AuPdZr4 (#123) | PBEsol | elastic constant C33 152.9 GPa | elastic constant C44 72.46 GPa | Drude plasma energy (mean over directions) 3.811 eV | Drude plasma energy (in the basal plane) 4.051 eV | Drude plasma energy (along c) 3.278 eV | resistivity times mean free path, ρλ (mean over directions) 17.40 10⁻¹⁶ Ω m²
AsPtSr (#194) | HSE06 | density of states within about 0.2 eV of the Fermi level 0.550 states/eV per atom